## ordered Mg$_{0.25}$Cd$_{0.25}$Zn$_{0.5}$O(010) surface (Cm, No. 8), 6.6 Å thin film
PBEsol results
CBM depth below vacuum: 4.45 eV

## ZrNI (R-3m, No. 166), neutral N monovacancy, 24-atom supercell, referenced to the pure elements
LDA results
E$_{form}$: 3.91 eV

## AlGaCu (F-43m, No. 216)
PBEsol results
unit cell dimension a: 5.732 Å
theoretical density: 5.651 g/cm^3
mean distance to the closest neighbouring atom: 2.482 Å
shortest nearest-neighbor distance: 2.482 Å

## clausthalite (PbSe), (110) surface, 17.6 Å thin film
rSCAN results
CBM depth below vacuum: 3.84 eV
observed: PbSe (Fm-3m): electron affinity 4.2 eV